DFT results

- La$_{2}$CSe (space group R-3m, no. 166), (10-14) face, slab: large: the study of adsorption in HSE06 (starting from r²SCAN's structures) ΔE_Cl* (HSE06) -1.64 eV
- Sr$_{2}$ThO$_{4}$ (space group Pbam, no. 55), (010) face: the study of adsorption in HSE06 (starting from r²SCAN's structures) ΔE_Cl* (HSE06) 0.25 eV